First-principles data

[PBEsol] Sb_2 on bare Ge(100)-p(2×2) with tilted (buckled) dimers, lowest-energy geometry found, no chemical reaction with the support (remark: the same calculation in r2SCAN+rVV10 missed its lab check; may include a change of the surface itself; the intact adatom is only metastable): average adatom–adatom binding energy per atom of the cluster, isolated-adatom reference (positive = attractive) = 0.62 eV, energy cost of splitting off one atom as an isolated adatom = 1.23 eV